| Formula | Space group | System | Functional | Remark | Electron affinity χ [eV] | experiment |
|---|---|---|---|---|---|---|
| Sc2Ge2S5 | - | sheet | RPBE | - | 4.91 | - |
| orthorhombic Ag<sub>2</sub>SO<sub>4</sub>(010) slab | Fddd, no. 70 | thickness t = 8.5 Å | LDA | - | 5.09 | - |
| 2H-SnS2 | P-3m1 | sheet, 2 layers | LDA | - | 5.59 | SnS2 (P-3m1): electron affinity = 4.2 eV |
| AlYO<sub>3</sub>(11-20) slab | R-3c, no. 167 | thickness t = 10.6 Å | PBE | - | 2.46 | - |
| In<sub>2</sub>SeS | P-3m1, no. 164 | freestanding sheet, number of layers: 3 | r²SCAN+D4 | doubtful | 4.56 | - |
| InBi | F-43m | (110) surface, 4.8 Å film | RPBE | - | 3.53 | - |
| rutile SnO2 | P42/mnm | (100) surface, 7.2 Å film | PBEsol | - | 6.32 | SnO2 (P42/mnm): electron affinity = 4.8 eV |
| Th2S3-type Ti2O3 | Pnma | (100) surface, 3.9 Å film | PBE | - | 4.01 | - |
| BiSbSeTe<sub>2</sub> | R3m, no. 160 | freestanding sheet, 1 layer thick | revPBE+D3(BJ) | doubtful | 4.18 | - |
| BaSr2O3 | P-3m1 | (10-10) surface, 9.6 Å film | PBE | - | 2.09 | - |
| InBiSe<sub>3</sub> | R3m, no. 160 | freestanding sheet, number of layers: 2 | PBE+D3(BJ) | doubtful | 4.48 | - |
| SnGeSiN4 | P21/m | (010) surface, 4.7 Å film | r²SCAN+D3(BJ) | - | 5.64 | - |